PBEsol run on Bi3InSb2Te9, neutral Te vacancy (site 7 of 9) in a sheet, 30-atom cell finished: VBM depth below vacuum = 4.81 eV
LDA run on InSb₃Se₆(010) surface (P2₁/m), 8.2 Å thick layer finished: VBM depth below vacuum = 5.24 eV
r2SCAN+D3(BJ) run on BaCdBiF (P4/nmm), (100) surface, 9.3 Å film finished: VBM depth below vacuum = 2.98 eV
HISS run on Ca₂CdAsBi(010) surface (Cmc2₁), 8.1 Å thick layer finished: VBM depth below vacuum = 3.35 eV
PBEsol run on TiGeO₄(100) surface (I4̄m2), 7.4 Å thick layer finished: VBM depth below vacuum = 7.37 eV
SCAN run on low cristobalite (SiO₂), (001) facet, 12.3 Å thick layer finished: VBM depth below vacuum = 8.36 eV; vs measured: SiO2 (amorphous): ionisation energy 9.4 eV
r²SCAN run on Rb₅Au₃O₂(100) surface (Pbam), 7.3 Å thick layer finished: VBM depth below vacuum = 2.70 eV
r²SCAN run on BaSn₂Te₃(110) surface (Pmc2₁), 12.3 Å thick layer finished: VBM depth below vacuum = 4.89 eV
r²SCAN run on RhNbO₄(110) surface (I4₁md), 11.9 Å thick layer finished: VBM depth below vacuum = 6.67 eV
HSE06 run on Ga₄NP₃(112̄0) surface (P3m1), 7.4 Å thick layer finished: VBM depth below vacuum = 5.89 eV
HISS run on PbCdZn₂Se₄(100) surface (I4̄), 9.2 Å thick layer finished: VBM depth below vacuum = 6.37 eV
r²SCAN run on Ba₂ZnSn(010) surface (P2₁/m), 7.2 Å thick layer finished: VBM depth below vacuum = 2.73 eV
HSE06 run on Pb2CdSnTe4 (R3m), (11-20) surface, 11.2 Å film finished: VBM depth below vacuum = 4.99 eV
PBEsol run on Pb₂SSe(001) surface (P4/nmm), 12.3 Å thick layer finished: VBM depth below vacuum = 4.38 eV
r²SCAN run on CuBiSF₂(110) surface (Cmcm), 14.7 Å thick layer finished: VBM depth below vacuum = 5.57 eV
r²SCAN run on CuInS₂, slab cut parallel to the (010) plane, film thickness ~8 Å, plane indexed on the ordered lattice, Se replacing the outermost S atoms finished: VBM depth below vacuum = 5.30 eV
AM05 run on P₄N₆O(010) surface (Pnnm), 10.3 Å thick layer finished: VBM depth below vacuum = 6.31 eV
r2SCAN+rVV10 run on La₂SeF₂Cl₂ (R3̄m), nanosheet, 1-layer-thick film finished: VBM depth below vacuum = 7.00 eV
r2SCAN+SOC run on ZrP₂O₆F₂, Cl_F in a sheet, 1/6 substitution (remark: doubtful) finished: VBM depth below vacuum = 8.13 eV
PBEsol run on Cu₂HfSe₃(110) surface (C2/m), 11.2 Å thick layer finished: VBM depth below vacuum = 5.31 eV
PBEsol run on SrLaAgSe₃(100) surface (P2₁/m), 15.3 Å thick layer finished: VBM depth below vacuum = 5.25 eV
r2SCAN+D3(BJ) run on 2H-CuAlO2 (P63/mmc), (10-10) surface, 9.9 Å film finished: VBM depth below vacuum = 4.82 eV
r²SCAN run on KAsF6 (C2/m), (010) surface, 7.7 Å film finished: VBM depth below vacuum = 10.14 eV
HISS run on KScS₂(112̄0) surface (R3̄m), 9.5 Å thick layer finished: VBM depth below vacuum = 5.36 eV